First-principles data

Formula	Space group	Theory	Remark	top zone-centre optical mode [1/cm]
NiZnAl	Pmmm	DFT-PBEsol	without LO-TO splitting	382